First-principles data

| formula | space group | method | electrons per atom (filled shells, Pd 4d) | band centre from the Fermi level (filled shells, Pd 4d) [eV] | electrons per atom (filled shells, Zn 3d) | band centre from the Fermi level (filled shells, Zn 3d) [eV] |
|---|---|---|---|---|---|---|
| monoclinic Zn₅PdMg₆ | P2/m, no. 10 | r2SCAN meta-GGA | 9.7 | -3.38 | 10 | -7.72 |